Calculated properties

DD-RSH-CAM gives an interstitial Li atom (Li_i) in Ga3AlP4 (P-43m) (chemically ordered alloy) a nearest-neighbour Li–P distance, charge state +1 of 2.38 Å.